orthorhombic VNbTi₂Ge₈ (C222, orthorhombic) by r2SCAN -> average nearest-neighbor distance around Nb (CN = 10) 2.797 Å
orthorhombic NbTa₂Ge₆ (C222, orthorhombic) by PBE -> average nearest-neighbor distance around Nb (CN = 10) 2.810 Å